Task: estimate the PET-OMAD-S (machine-learned potential) result for HfMgN₂ [I4₁/amd, no. 141].
Answer: enthalpy of formation -1.61 eV per atom

Q: What does HSE06+D3(BJ) give for Y₂CBr₂ [R-3m, no. 166]?
A: The enthalpy of formation is -1.68 eV per atom.

Q: What does hybrid DFT (HSE06) give for Pt₅AgTa₂ [P4/mmm, no. 123]?
A: The enthalpy of formation is -0.69 eV per atom.

Q: What does DFT (r2SCAN) give for ordered Ba₀.₇₅Sr₀.₂₅ [Fm-3m, no. 225]?
A: The enthalpy of formation is 0.01 eV per atom.

Q: What does DFT (r2SCAN) give for GePb₉ [R3m, no. 160]?
A: The enthalpy of formation is 0.19 eV per atom.

Task: estimate the DFT (r2SCAN) result for Li₂KAs [R3m, no. 160].
Answer: enthalpy of formation -0.71 eV per atom

Task: estimate the r2SCAN+rVV10 result for Rb3YI6 [R-3].
Answer: enthalpy of formation -1.92 eV per atom

Q: What does mBEEF give for ZnAuPdSc [F-43m, no. 216]?
A: The enthalpy of formation is -0.78 eV per atom.

Q: What does SevenNet-l3i5 (machine-learned potential) give for AuCuBa₂O₄ [C2/m, no. 12]?
A: The enthalpy of formation is -1.49 eV per atom.

Task: estimate the hybrid DFT (HSE06) result for AuBa₂ [R-3m, no. 166] (remark: doubtful: it includes the strain energy of another functional's geometry).
Answer: enthalpy of formation -0.49 eV per atom

Task: estimate the N12 result for CaS₂ [Immm, no. 71].
Answer: enthalpy of formation -1.15 eV per atom

Q: What does r2SCAN+rVV10 give for NiRuGe [P4/nmm, no. 129]?
A: The enthalpy of formation is -0.14 eV per atom.